Relaxed structures from a DFT study of Ge on P's site at the B core of the 30° Shockley partial in BP (F-43m)

They can include metastable forms and reference structures, such as a clean host or a free molecule. Learned potentials proposed many of the starting structures, and made any amorphous part.

The defect in the dipole's cell (B288GeP287, charge +1), relaxed in r2SCAN:
576
Lattice="17.1489 -15.7539 0.7958 16.2748 15.7539 -0.6512 0 0 12.8304" pbc="T T T"
B 10.003 5.543 -0.208
P 10.006 7.53 -0.241
B 11.875 8.186 -0.152
B 22.995 8.186 -0.198
P 13.768 4.908 -0.102
P 19.334 4.909 -0.086
B 15.622 5.56 -0.082
B 21.172 5.569 -0.128
P 15.606 7.525 -0.095
P 21.155 7.524 -0.138
B 17.459 8.175 -0.091
P 17.466 10.139 -0.07
P 11.892 10.165 -0.137
B 13.768 10.805 -0.075
B 19.316 10.789 -0.088
P 17.542 2.288 -0.015
B 13.815 2.943 -0.047
B 19.376 2.948 -0.042
P 13.826 12.774 -0.008
P 19.342 12.752 -0.036
B 15.696 13.43 0.014
P 10.333 -0.368 0.146
P 15.789 -0.334 0.086
B 12.125 0.313 0.076
B 17.618 0.324 0.066
B 10.366 -2.346 0.243
B 21.455 -2.285 0.222
P 23.42 -5.55 0.362
B 8.578 -5.029 0.378
P 8.579 -3.117 0.373
P 25.293 -2.858 0.402
P 6.719 -5.631 0.467
B 25.287 -4.867 0.452
B 4.905 -2.349 0.572
B 27.213 -2.25 0.725
P 4.958 -0.354 0.704
B 3.176 0.332 0.787
P 32.971 -0.336 0.926
B 31.156 0.337 0.972
P 3.365 2.31 0.959
B 5.264 2.951 1.033
P 27.374 -0.281 1.086
P 5.305 4.922 1.104
B 27.605 3.024 1.23
P 27.623 4.965 1.259
B 7.187 5.55 1.259
B 9.068 8.21 1.327
P 9.143 2.239 1.432
P 25.774 2.394 1.41
P 10.961 4.898 1.427
B 23.936 5.605 1.373
P 23.924 7.546 1.379
B 11.001 2.926 1.492
B 22.142 2.964 1.502
P 16.558 4.906 1.53
P 22.107 4.925 1.461
B 12.822 5.56 1.484
B 18.403 5.559 1.519
P 12.812 7.532 1.466
P 18.385 7.52 1.507
B 14.675 8.18 1.506
B 20.23 8.172 1.479
P 14.688 10.149 1.529
P 20.23 10.127 1.496
B 16.55 10.799 1.545
P 7.673 -0.544 1.598
B 20.402 0.33 1.641
P 14.76 2.287 1.581
P 20.317 2.296 1.56
B 16.603 2.943 1.577
P 16.595 12.766 1.604
B 18.45 13.424 1.595
B 16.827 -12.771 1.748
P 13.023 -0.344 1.713
P 18.573 -0.331 1.671
P 24.082 -0.276 1.664
B 9.383 0.29 1.716
B 14.853 0.323 1.682
P 14.973 -13.432 1.757
P 16.87 -10.806 1.808
B 18.73 -10.155 1.826
B 15.036 -7.531 1.845
P 15.02 -5.571 1.834
B 16.864 -4.915 1.825
P 11.287 -2.981 1.849
P 16.819 -2.951 1.778
B 13.11 -2.308 1.79
B 18.659 -2.295 1.777
B 13.189 -10.14 1.855
P 13.192 -8.186 1.873
P 18.746 -8.186 1.85
B 20.608 -7.536 1.892
P 20.601 -5.564 1.874
B 11.319 -4.941 1.887
B 22.462 -4.904 1.935
P 22.432 -2.931 1.862
B 24.283 -2.234 1.933
P 24.353 -8.211 2.032
B 9.498 -7.566 1.968
P 9.49 -5.624 1.974
B 7.649 -2.439 1.964
B 25.767 0.535 1.987
P 26.233 -5.55 2.097
B 5.798 -4.984 2.094
P 5.811 -3.04 2.126
B 28.115 -4.921 2.253
P 28.156 -2.947 2.318
B 6.028 0.294 2.278
B 30.059 -2.313 2.394
P 2.27 -0.343 2.373
B 0.453 0.332 2.419
P 30.248 -0.333 2.558
B 28.467 0.338 2.637
P 6.214 2.259 2.629
P 28.518 2.332 2.779
B 8.13 2.866 2.943
P 8.131 4.87 2.906
B 26.701 5.615 2.883
B 24.843 3.112 2.977
P 24.843 5.013 2.972
B 10.003 5.548 2.996
P 10.003 7.54 2.964
B 23.001 8.179 3.01
P 11.959 2.274 3.142
P 23.059 2.334 3.108
P 13.766 4.907 3.107
P 19.339 4.908 3.12
B 15.621 5.559 3.126
B 21.177 5.568 3.078
P 15.606 7.525 3.113
P 21.158 7.524 3.069
B 11.874 8.19 3.056
B 17.46 8.176 3.116
P 17.469 10.141 3.137
P 11.889 10.169 3.076
B 13.764 10.808 3.135
B 19.322 10.792 3.118
B 23.092 0.354 3.218
P 17.548 2.289 3.19
B 13.81 2.94 3.162
B 19.382 2.946 3.165
P 13.811 12.777 3.2
P 19.36 12.757 3.168
B 15.683 13.431 3.222
P 17.73 -13.437 3.341
P 15.804 -0.333 3.289
P 21.306 -0.318 3.276
B 12.066 0.312 3.305
B 17.635 0.325 3.269
B 14.077 -12.761 3.386
B 19.601 -12.776 3.365
P 14.105 -10.8 3.44
P 19.652 -10.81 3.431
B 15.953 -10.148 3.422
P 15.962 -8.185 3.445
B 17.814 -7.532 3.45
P 17.801 -5.568 3.437
B 14.089 -4.921 3.439
P 14.047 -2.959 3.395
P 19.61 -2.949 3.402
B 15.879 -2.297 3.37
B 21.455 -2.282 3.425
P 10.231 -0.375 3.376
B 21.525 -10.166 3.491
P 10.428 -8.201 3.548
P 21.545 -8.19 3.511
B 12.267 -7.538 3.489
P 12.253 -5.584 3.48
B 19.654 -4.915 3.459
B 10.351 -2.332 3.455
B 23.416 -7.539 3.604
P 23.421 -5.55 3.57
B 8.553 -4.964 3.591
P 8.539 -3.003 3.589
P 25.309 -2.874 3.604
P 6.717 -5.626 3.676
B 25.294 -4.87 3.659
B 4.939 -2.352 3.777
B 27.236 -2.265 3.917
P 5.079 -0.373 3.885
B 25.801 0.53 3.875
B 3.249 0.322 3.965
P 27.481 -0.298 4.19
P 32.947 -0.336 4.154
B 31.125 0.335 4.204
P 3.378 2.304 4.158
B 5.271 2.942 4.23
P 5.31 4.918 4.306
B 27.618 3.027 4.407
P 25.796 2.389 4.477
P 27.627 4.967 4.458
B 7.189 5.549 4.464
B 9.067 8.213 4.537
P 9.117 2.23 4.648
P 10.955 4.895 4.634
B 23.935 5.607 4.606
P 23.924 7.548 4.603
B 10.988 2.919 4.7
B 22.136 2.972 4.717
P 16.559 4.906 4.737
P 22.103 4.928 4.677
B 12.819 5.557 4.692
B 18.404 5.558 4.725
P 12.81 7.53 4.673
P 18.384 7.519 4.714
B 14.675 8.179 4.713
B 20.229 8.169 4.686
P 14.689 10.147 4.735
P 20.228 10.124 4.705
P 24.182 -0.269 4.758
P 14.764 2.287 4.785
P 20.313 2.297 4.776
B 16.605 2.943 4.783
B 16.551 10.799 4.75
P 16.598 12.765 4.805
B 18.455 13.424 4.795
P 13.041 -0.343 4.902
P 18.563 -0.33 4.894
B 14.863 0.323 4.876
B 20.385 0.332 4.87
P 14.965 -13.433 4.971
B 16.823 -12.77 4.96
P 16.868 -10.805 5.017
B 18.729 -10.152 5.035
P 15.02 -5.57 5.043
B 16.864 -4.915 5.033
P 11.291 -2.982 5.049
P 16.817 -2.951 4.985
B 13.114 -2.307 4.992
B 18.656 -2.295 4.983
B 9.274 0.278 4.986
B 13.191 -10.138 5.06
P 13.193 -8.184 5.081
P 18.746 -8.184 5.058
B 15.037 -7.53 5.053
B 20.609 -7.533 5.1
P 20.605 -5.56 5.081
B 11.321 -4.941 5.089
B 22.468 -4.897 5.14
P 22.441 -2.92 5.065
B 24.307 -2.225 5.107
P 24.353 -8.211 5.239
B 9.499 -7.566 5.165
P 9.492 -5.625 5.163
P 26.228 -5.545 5.312
B 5.793 -4.989 5.306
B 7.623 -2.432 5.262
P 5.797 -3.047 5.353
B 28.108 -4.915 5.469
P 28.145 -2.937 5.54
B 30.042 -2.307 5.608
P 2.298 -0.344 5.558
B 0.48 0.333 5.607
B 5.913 0.312 5.551
P 7.613 -0.539 5.664
P 30.163 -0.323 5.794
B 28.316 0.359 5.877
P 6.189 2.271 5.851
P 28.473 2.338 5.992
P 8.127 4.873 6.116
B 26.706 5.605 6.089
B 8.12 2.875 6.155
B 24.904 2.961 6.175
P 24.874 4.934 6.174
B 10.002 5.545 6.202
P 10.004 7.534 6.169
B 22.995 8.186 6.218
P 11.968 2.276 6.345
P 23.08 2.321 6.304
P 13.768 4.908 6.313
P 19.335 4.909 6.329
B 15.622 5.56 6.333
B 21.172 5.57 6.287
P 15.606 7.525 6.32
P 21.155 7.524 6.278
B 11.874 8.188 6.263
B 17.459 8.175 6.324
P 17.466 10.139 6.345
P 11.889 10.167 6.283
B 13.766 10.807 6.34
B 19.316 10.788 6.327
B 23.218 0.372 6.391
P 17.543 2.288 6.4
B 13.815 2.943 6.368
B 19.377 2.948 6.373
P 13.822 12.775 6.399
P 19.342 12.752 6.379
B 15.694 13.431 6.422
P 17.739 -13.437 6.543
P 15.79 -0.334 6.501
P 21.374 -0.318 6.463
B 12.125 0.313 6.491
B 17.619 0.324 6.481
B 14.055 -12.768 6.596
B 19.608 -12.778 6.567
P 14.097 -10.803 6.648
P 19.655 -10.811 6.635
B 15.949 -10.151 6.63
P 17.803 -5.567 6.645
B 14.086 -4.92 6.647
P 14.044 -2.958 6.604
P 19.61 -2.945 6.603
B 15.877 -2.298 6.579
B 21.454 -2.282 6.623
P 10.333 -0.368 6.561
B 21.527 -10.169 6.696
P 15.961 -8.186 6.653
P 21.546 -8.191 6.718
B 12.265 -7.539 6.696
B 17.814 -7.532 6.658
P 12.248 -5.583 6.688
B 19.657 -4.912 6.666
B 10.366 -2.345 6.658
P 10.423 -8.2 6.755
B 23.416 -7.538 6.811
P 23.419 -5.548 6.779
B 8.578 -5.029 6.793
P 8.579 -3.117 6.789
P 25.286 -2.851 6.813
P 6.719 -5.631 6.882
B 25.286 -4.859 6.876
B 4.905 -2.349 6.987
B 27.209 -2.252 7.148
P 4.958 -0.354 7.119
B 3.176 0.332 7.201
P 32.971 -0.336 7.339
B 31.154 0.337 7.385
P 3.364 2.309 7.374
B 5.263 2.95 7.448
P 27.371 -0.283 7.507
P 5.304 4.921 7.519
B 27.603 3.025 7.643
P 27.622 4.966 7.673
B 7.186 5.55 7.674
B 9.07 8.205 7.738
P 9.143 2.24 7.847
P 25.773 2.393 7.824
P 10.96 4.901 7.84
B 23.936 5.605 7.788
P 23.924 7.546 7.795
B 11 2.928 7.906
B 22.142 2.965 7.916
P 16.558 4.906 7.946
P 22.106 4.925 7.878
B 12.822 5.561 7.899
B 18.404 5.559 7.934
P 12.811 7.533 7.881
P 18.385 7.52 7.923
B 14.675 8.181 7.92
B 20.231 8.171 7.894
P 14.687 10.15 7.944
P 20.23 10.127 7.911
P 7.673 -0.543 8.013
P 14.761 2.287 7.996
P 20.318 2.296 7.976
B 16.604 2.942 7.993
B 16.549 10.8 7.959
P 16.591 12.766 8.017
B 18.448 13.424 8.009
P 13.024 -0.343 8.128
P 18.574 -0.33 8.087
P 24.07 -0.262 8.056
B 9.383 0.29 8.132
B 14.854 0.322 8.097
B 20.404 0.333 8.054
P 14.972 -13.432 8.17
B 16.827 -12.771 8.162
P 16.87 -10.806 8.223
B 18.73 -10.155 8.241
P 15.021 -5.57 8.25
B 16.866 -4.914 8.24
P 16.822 -2.951 8.193
B 13.111 -2.308 8.205
B 18.665 -2.294 8.189
B 13.189 -10.14 8.27
P 13.192 -8.185 8.288
P 18.746 -8.186 8.265
B 15.037 -7.531 8.26
B 20.608 -7.536 8.307
P 20.605 -5.563 8.289
B 11.319 -4.941 8.303
P 11.287 -2.981 8.264
P 22.423 -2.921 8.26
B 24.234 -2.194 8.287
P 24.351 -8.212 8.448
B 9.499 -7.566 8.384
P 9.49 -5.623 8.39
B 22.466 -4.899 8.351
B 7.648 -2.439 8.38
B 25.762 0.532 8.402
P 26.229 -5.557 8.519
B 5.798 -4.984 8.509
P 5.81 -3.039 8.541
B 28.111 -4.918 8.677
P 28.167 -2.94 8.744
B 6.027 0.294 8.693
B 30.069 -2.312 8.803
P 2.269 -0.343 8.787
B 0.452 0.332 8.833
P 30.251 -0.332 8.972
P 6.213 2.259 9.044
B 28.472 0.35 9.052
P 28.521 2.338 9.191
P 8.131 4.87 9.321
B 26.702 5.614 9.298
B 8.13 2.866 9.358
B 24.844 3.109 9.393
P 24.844 5.012 9.387
B 10.004 5.547 9.411
P 10.004 7.538 9.38
B 23.001 8.178 9.426
P 23.06 2.333 9.523
P 13.766 4.907 9.522
P 19.339 4.908 9.537
B 15.621 5.559 9.541
B 21.179 5.567 9.494
P 15.606 7.525 9.527
P 21.158 7.523 9.485
B 11.874 8.189 9.472
B 17.46 8.176 9.531
P 11.89 10.168 9.492
B 19.322 10.792 9.533
B 23.093 0.352 9.632
P 11.959 2.275 9.557
P 17.549 2.288 9.606
B 13.81 2.94 9.577
B 19.384 2.946 9.58
P 17.469 10.141 9.552
B 13.765 10.808 9.551
P 13.812 12.777 9.617
P 19.358 12.757 9.583
B 15.684 13.431 9.638
P 15.806 -0.333 9.705
P 21.306 -0.317 9.692
B 12.066 0.312 9.72
B 17.637 0.324 9.684
P 17.728 -13.438 9.756
B 14.079 -12.758 9.8
B 19.599 -12.778 9.78
P 19.649 -10.813 9.846
B 15.954 -10.147 9.837
P 14.049 -2.959 9.81
P 19.615 -2.949 9.818
B 15.883 -2.297 9.785
B 21.46 -2.279 9.838
P 10.231 -0.375 9.791
P 14.106 -10.798 9.854
B 21.52 -10.172 9.906
P 15.963 -8.184 9.86
P 21.54 -8.199 9.926
B 12.267 -7.538 9.904
B 17.815 -7.531 9.865
P 12.253 -5.584 9.895
P 17.803 -5.567 9.853
B 14.09 -4.92 9.854
B 19.656 -4.913 9.874
B 10.351 -2.332 9.87
P 10.428 -8.202 9.963
B 23.403 -7.55 10.02
P 23.424 -5.568 9.986
B 8.553 -4.964 10.007
P 8.539 -3.003 10.005
Ge 25.336 -2.862 9.979
P 6.717 -5.626 10.091
B 25.283 -4.946 10.093
B 4.938 -2.352 10.192
P 5.079 -0.373 10.301
B 25.811 0.523 10.289
B 27.312 -2.231 10.361
B 3.248 0.322 10.38
P 27.506 -0.284 10.61
P 32.947 -0.336 10.569
B 31.126 0.336 10.619
P 3.377 2.303 10.573
B 5.27 2.941 10.645
P 5.308 4.916 10.721
B 27.62 3.029 10.823
P 25.799 2.386 10.893
P 27.628 4.968 10.873
B 7.188 5.546 10.88
B 23.936 5.605 11.021
P 23.924 7.547 11.018
B 9.071 8.201 10.962
P 9.117 2.23 11.063
B 10.988 2.919 11.116
B 22.138 2.965 11.135
P 10.955 4.894 11.05
P 22.105 4.926 11.094
B 12.82 5.556 11.107
B 18.404 5.559 11.14
P 12.811 7.529 11.088
P 18.384 7.519 11.13
B 14.675 8.179 11.128
B 20.229 8.17 11.101
P 14.69 10.147 11.15
P 20.227 10.124 11.121
P 24.19 -0.275 11.168
P 14.764 2.287 11.201
P 20.314 2.296 11.193
B 16.606 2.943 11.198
P 16.559 4.906 11.152
B 16.552 10.798 11.166
P 16.596 12.765 11.222
B 18.454 13.423 11.211
P 13.041 -0.342 11.317
P 18.564 -0.33 11.311
B 14.864 0.323 11.291
B 20.387 0.331 11.286
P 14.966 -13.432 11.386
B 16.823 -12.77 11.375
P 16.868 -10.805 11.433
B 16.865 -4.915 11.448
P 16.82 -2.952 11.401
B 13.114 -2.307 11.407
B 18.661 -2.295 11.4
B 9.274 0.278 11.401
B 18.728 -10.153 11.45
B 13.192 -10.138 11.475
P 13.194 -8.184 11.496
P 18.746 -8.185 11.474
B 15.037 -7.53 11.469
B 20.608 -7.535 11.515
P 15.021 -5.57 11.458
P 20.606 -5.56 11.496
B 11.321 -4.941 11.504
P 11.291 -2.982 11.464
P 22.448 -2.917 11.486
B 9.499 -7.567 11.58
P 9.492 -5.625 11.578
B 22.47 -4.901 11.557
B 24.261 -2.196 11.618
P 24.352 -8.215 11.655
P 26.228 -5.566 11.721
B 5.793 -4.989 11.721
B 7.622 -2.432 11.677
P 5.797 -3.047 11.768
B 28.108 -4.916 11.882
P 28.168 -2.935 11.956
B 30.055 -2.31 12.037
P 2.298 -0.344 11.973
B 0.479 0.332 12.023
B 5.913 0.312 11.966
P 7.613 -0.539 12.079
P 30.169 -0.323 12.212
B 28.327 0.372 12.291
P 6.189 2.271 12.267
P 28.477 2.344 12.408
P 8.127 4.872 12.532
B 26.707 5.604 12.504
B 8.12 2.874 12.571
B 24.906 2.959 12.591
P 24.875 4.933 12.59
P 23.085 2.314 12.723
B 23.222 0.355 12.819
P 11.968 2.276 12.761
P 21.377 -0.322 12.879
P 17.738 -13.437 12.959
B 14.058 -12.765 13.012
B 19.608 -12.779 12.983
B 15.949 -10.15 13.046
P 14.043 -2.959 13.018
P 19.611 -2.947 13.025
B 15.877 -2.298 12.994
P 14.098 -10.802 13.064
P 19.654 -10.812 13.051
B 21.527 -10.17 13.112
P 15.961 -8.186 13.068
P 21.546 -8.192 13.133
B 12.265 -7.54 13.112
B 17.814 -7.533 13.073
P 12.248 -5.584 13.103
P 17.802 -5.567 13.06
B 14.086 -4.92 13.062
B 19.656 -4.914 13.081
P 10.423 -8.201 13.171
B 23.416 -7.541 13.226
